SmCuO2 in R-3m by r²SCAN → number of electrons in occupied 5d states per Sm atom 1.3, occupied Sm 5d band center relative to the valence band maximum -3.57 eV, number of electrons in occupied 3d states per Cu atom 9.6, occupied Cu 3d band center relative to the valence band maximum -0.99 eV, number of electrons in occupied 2p states per O atom 5.0, occupied O 2p band center relative to the valence band maximum -3.43 eV